GaB$_{4}$As$_{5}$ [Imm2] / r2SCAN-L (remark: doubtful) / m$_{h}$* (harmonic average over directions): 0.257 m_0
LaHBr$_{2}$ [P6$_{3}$/mmc], two-dimensional crystal, layer count 2 / r2SCAN+D3(BJ) / calculated band-gap energy: 4.32 eV
SrTcO3 [C2/m], (001) surface, 12.3 Å film / r²SCAN / vacuum work function: 3.86 eV
CeRuAsO [P4/nmm], (100) surface, 4.1 Å film / MS-B86bl / total magnetic moment per atom: 0.22 Bohr magnetons per atom